We ran r2SCAN (VASP, relaxed, arrangements: 3, force limit: 0.02) on Si migration along O-Si⁴⁺-O in amorphous SiO2 containing an oxygen vacancy (around site 13, Si-O-Si angles 120° and 151°) and found that its net energy change on hopping is -0.08 eV.